Simulation summary

| compound | space group | case | theory | remark | computed band-gap energy [eV] |
|---|---|---|---|---|---|
| In<sub>3</sub>Al<sub>2</sub>AsSb<sub>4</sub> | R3m | - | sX-LDA | doubtful: the gap is so narrow that the bands may be crossed or inverted | 0.06 |
| MgCuF4 | P21/c | on the lattice of MgAgF4 | PBEsol+DMFT | - | 6.57 |
| Rh2PdZn3 | P4/mmm | - | optB86b-vdW | - | 0.00 |
| Nb3W | Pm-3n | +3.38% shear strain between [001] and [110] | GGA-PBEsol | - | 0.00 |
| ScYZnSSe3 | #1 | on the lattice of ZnScInSSe3 | HSE | - | 2.84 |
| La<sub>6</sub>As<sub>2</sub>Se<sub>3</sub>S | C2 | - | r²SCAN-L | - | 0.00 |
| ordered Sr<sub>0.5</sub>Ca<sub>0.5</sub>O | I4<sub>1</sub>/amd | -1.5% [110] uniaxial strain | r²SCAN+D3(BJ)-ATM | - | 3.94 |
| magnesium cadmium zinc telluride (Mg<sub>2</sub>CdZnTe<sub>4</sub>) | P-4m2 | - | WC | - | 1.36 |
| Sr-Cu compound SrCu | R-3m | - | MN12-L | - | 0.00 |
| silicon tetrafluoride | I-43m | at a pressure of 8 GPa | DD-r²SCANH | - | 15.03 |
| In3GaP3As | Pm | -2.25% biaxial strain in the (001) plane | LDA | - | 0.44 |
| magnesite (magnesium carbonate) | R-3c | -3% [1-100] uniaxial strain | r²SCAN | - | 5.66 |